At the DFT-PBEsol level, randomly distributed substitutional Ge on Al sites in Al1 Ni1 (Pm$\bar{3}$m) (concentration 12% on the aluminum sublattice, 6.1 per 100 sites overall) shows a closest Ge···Ge contact of 2.95 Å, a minimum Ge–Al nearest-neighbor distance of 2.82 Å, a minimum Ge–Ni nearest-neighbor distance of 2.40 Å, a closest Al···Al contact of 2.81 Å, a minimum Al–Ni nearest-neighbor distance of 2.44 Å and a closest Ni···Ni contact of 2.65 Å.